First-principles data

SrAg$_{2}$PbS$_{4}$ (strontium silver lead sulfide) (space group No. 121), uniaxially strained by +1.5% along [100], zero transverse strain | r²SCAN+SOC | N(E) within ~0.2 eV of E$_{F}$: 0.566 states/eV per atom
Zn$_{5}$Se$_{3}$STe (space group No. 8) | r2SCAN | cell volume per atom: 23.1 A^3/atom
MnSnF$_{6}$ (manganese tin fluoride) (space group No. 225) | PBEsol (remark: not the ground state; doubtful: two programs disagree under PBEsol; without LO-TO splitting) | highest optical phonon frequency at Γ: 550 cm^-1
Sn$_{2}$Sb$_{2}$Te$_{4}$Se (space group No. 8) | MACE-MPA-0 (machine-learned potential) | cell volume per atom: 33.9 A^3/atom